First-principles data

a single W adatom on Cu(110) under 3% of biaxial compression was studied in r2SCAN+rVV10 (remark: this method missed its lab check on metal adatoms; the adatom is metastable, as it's lower once it enters or rearranges the surface; the adatom is partly embedded, or the surface buckles under it), where its adsorption energy from the free atom (negative if bound) equals -4.531 eV.
Within rev-vdW-DF2 on r2SCAN+rVV10 geometries, one Ar atom in vitreous CaMgSi2O6 (at one cell's bottleneck, in a ring of 1 Ca, 2 Mg, 3 Si and 6 O atoms, centred 1.97 Å from the nearest atom of the undisturbed glass, closest contact Ar to O 2.52 Å) (remark: not checked against measurements; a learned potential made the glass; bonds of the glass change) is found to have a barrier to permeation (highest point of the easiest path through the glass, relative to the free gas) of 2.45 eV and a barrier to diffusion (highest point of the easiest path through the glass, relative to the lowest site) of 2.52 eV.
Within PBE0-D3(BJ)/SMD//B3LYP-D4, the aqueous cleavage of the Al-N bond of Al(OH)2(H2O)-NHAl(OH)2(H2O) (a cluster model of AlN) by oxalic acid (3 further explicit waters, etchant at 1 mol/L, a path on which the metal first binds the new group) (remark: this method missed its lab check; the change with temperature is unreliable; the metal has fewer neighbors than in many solids, so may react far more easily than its film; the metal may hold too few waters; ωB97M-V's barriers on metals are below measured ones; forms with a further bridge, which can be much lower, were left out) is found to have a log10 of the Eyring rate per bond in s⁻¹ (80 °C, 1 mol/L of etchant) of 1.6.
An O atom (bonded to 1 Ga and 3 Zn; 3.10 Å from the defect) at an O vacancy holding one H (charge +1; as H on metal; the missing O was bonded to 1 Ga and 3 Zn; nearest metals Ga at 1.9 Å, Zn at 2.0 Å, Zn at 2.5 Å, Zn at 2.6 Å and Zn at 3.5 Å) in amorphous Ga-Zn mixed oxide with a molar Ga-to-Zn ratio of 1:2 was studied in r2SCAN meta-GGA (remark: such values missed their lab check; a learned potential made the glass), where its quadrupole coupling C_Q of ¹⁷O equals -2.89 MHz and its field-gradient asymmetry η equals 0.57.
Within LAK on r2SCAN geometries, an H atom (neighbours Ga at 1.60 Å (which has 3 O), Ga at 1.77 Å (4 O); nearest O at 2.39 and 2.66 Å) at an O vacancy holding one H (charge +1; as H on metal; the missing O was bonded to 3 Ga; nearest metals Ga at 1.9 Å, Ga at 2.0 Å, Ga at 2.3 Å, Ga at 3.4 Å and Ga at 3.4 Å) in amorphous Ga-Zn mixed oxide with a molar Ga-to-Zn ratio of 5:1 (remark: such values missed their lab check, which had only other elements; a learned potential made the glass) is found to have a quadrupole coupling C_Q of ²H of 0.109 MHz and a field-gradient asymmetry η of 0.08.
Within r2SCAN+rVV10, α-In2Se3-type monolayer In2SeTe2 (Te-In-Se-In-Te, bottom to top) (relaxed from a polar starting structure with the fourfold-coordinated metal at the bottom and the sixfold-coordinated one on top) (remark: not checked against measurements) is found to have a In-Se distance (In with 4 neighbors) of 2.52 Å, a In-Te distance (In with 4 neighbors) of 2.83 Å, a In-Te distance (In with 6 neighbors) of 2.87 Å and a In-Se distance (In with 6 neighbors) of 2.94 Å.
Within r2SCAN+rVV10, the band of the Al-C stretch of CH3 bonded to Al (mixed with the skeletal bend at Al bonded to C and three O; rock of CH3 bonded to Al; one mode per cell) at the reacting site before the step O-AlMe(OiPr)* + H2O → O-Al(OH)(OiPr)* + CH4 (earlier: AlMe2(OiPr) monomer binds at O-H and loses Me as CH4) on amorphous InGaZnO4 with 6.9 OH per nm² (1.2 nm² cell) (remark: one small patch, and a learned potential made the glass) is found to have a mean length of the stretching bonds of 1.944 Å, a Cartesian force constant between the bond's two atoms (along the bond) of 12.8 eV/Å² and a share of the named motion in the band of 38 %.
Within RPBE//r2SCAN+rVV10, the reaction NH2(surface) + 1/2 Cl2(g) → Cl(surface) + 1/2 N2(g) + H2(g) on GaN(10-10) with one NH2 on each top Ga and one H on each top N, after 1.0 NH2 per nm² are replaced by Cl (0.99 nm² surface cell) (remark: not checked against measurements) is found to have a mean reaction energy (from zero up to this coverage) of -1.18 eV.
the wet-etch step in which HF in water breaks the Si-C bond of the SiC or SiCO model cluster SiF3-CH2CH2SiH3 (3 additional explicit water molecules, 1 M etchant, associative mechanism) was studied in DLPNO-CCSD(T)/CBS//B3LYP-D4 plus ωB97M-V/SMD solvation (remark: this method missed its lab check; the change with temperature is unreliable), where its log10 of the Eyring rate per bond in s⁻¹ (80 °C, 1 mol/L of etchant) equals -10.2.
A tantalum-on-gallium substitution (TaGa) in monoclinic gallia (charge +1, spin 1/2, on the Ga site with 6 O at a mean 2.00 Å, about Cs symmetry, nucleus: Ta with 6 O at 1.97 to 2.14 Å, part of the defect and with the most spin) was studied in HSE06 hybrid DFT (remark: transition-metal guests' couplings missed their lab check; sensitive to the k-mesh; much of the isotropic part may be the PAW potential's error; the PAW potential made test molecules' isotropic parts too large; rough, as it's sensitive to the k-mesh; the orbital term is left out, and may be large; the isotropic part lacks core polarization; in a test radical the isotropic part was over 25% off the all-electron value), where its principal ¹⁸¹Ta hyperfine value (smallest in size) equals -103 MHz, its principal ¹⁸¹Ta hyperfine value (middle in size) equals -111 MHz and its principal ¹⁸¹Ta hyperfine value (largest in size) equals -330 MHz.
An O atom (bonded to 2 Ga and 1 Zn; 3.75 Å from the defect) at an O vacancy holding one H (charge +1; as H on metal; the missing O was bonded to 1 In and 2 Zn; nearest metals Zn at 1.9 Å, Zn at 1.9 Å, In at 2.8 Å, Ga at 3.2 Å and Ga at 3.4 Å) in amorphous mixed oxide of indium, gallium and zinc in the atomic proportions 1:1:2 was studied in r2SCAN meta-GGA (remark: such values missed their lab check; a learned potential made the glass), where its quadrupole coupling C_Q of ¹⁷O equals 4.51 MHz and its field-gradient asymmetry η equals 0.38.
Within ωB97M-V//ωB97X-D3(BJ), gaseous Co(acac)(C4H6) (name: (acetylacetonato)(butadiene)cobalt) (remark: a ground state's spin is unsure) is found to have a C 2p share of the extra electron's orbital in the relaxed anion of 76 %, a Co 3d share of the extra electron's orbital in the relaxed anion of 7 %, a Co 4s share of the extra electron's orbital in the relaxed anion of 7 % and a root-mean-square radius of the extra electron's orbital in the relaxed anion of 2.0 Å.
Within r2SCAN meta-GGA, a lattice Te atom given an initial recoil energy in antimony tritelluride (tetradymite structure, PKA bonded to 3 Sb, 140-atom supercell at 0 K, r2SCAN+rVV10 lattice constants, recoil direction [-1 0.34 0.66 -0.45], 100° off the nearest bond direction, impact parameter 1.7 Å to the Te atom 3.5 Å ahead, single trajectory at a PKA energy of 17.2 eV) (remark: not checked against measurements) is found to have an energy stored in the relaxed damage of 2.71 eV.
Within r2SCAN meta-GGA, orthorhombic antipolar HfO2 (space group No. 61, Pbca) containing aluminum on 12.5% of its cation sites and charge-balancing oxygen vacancies on 3.12% of its O sites (epitaxially strained to the (111) plane of the polar phase at 0% biaxial strain, in its own lowest-energy orientation, single Hf28Al4O62 SQS) (remark: not checked against measurements; a more distorted form of the stress-free polar phase is lower) is found to have an energy relative to the polar Pca21 film of 17.1 meV per formula unit.
Within PBEsol on rescaled r2SCAN geometries, an additional Cl atom in a-Ta4N (in one cell, at the highest saddle of the easiest endless path, with nearby atoms Ta 2.30, Ta 2.30, Ta 2.41, Ta 2.51, Ta 2.79, Ta 2.80 Å away, without zero-point energy) (remark: not checked against measurements; a most stable site has a host atom moved to another place, and a lower one may have been missed; for H in metallic glasses such barriers are mostly above the measured ones; a learned potential made the glass) is found to have an activation energy of diffusion of 3.42 eV.
Within transition-state theory on r2SCAN+rVV10, the reaction As-As + HCl → As-Cl + H-As of one molecule with one As-As bond in vitreous As2Se3 (at one typical 2.52 Å bond, attacked As bonded to 2 Se and 1 As, leaving As bonded to 2 Se and 1 As at 93° and 106° to the bond) (remark: not checked against measurements; a learned potential made the glass; other bonds change too; the highest of 4 saddles; rough, as the saddle's unstable mode wasn't resolved; no tunnelling or back reaction) is found to have a log10 of the prefactor in s⁻¹ (including the zero-point term, 25 °C) of 12.9, a log10 of the rate constant in s⁻¹ (once the molecule is beside the bond, 400 °C) of -0.4, a log10 of the rate per bond in s⁻¹ (in equilibrium with the gas at 1 bar, 400 °C) of -5.6, a log10 of the prefactor in s⁻¹ (including the zero-point term, 400 °C) of 12.6, a log10 of the rate constant in s⁻¹ (once the molecule is beside the bond, 900 °C) of 5.0 and a log10 of the rate per bond in s⁻¹ (in equilibrium with the gas at 1 bar, 900 °C) of -0.7.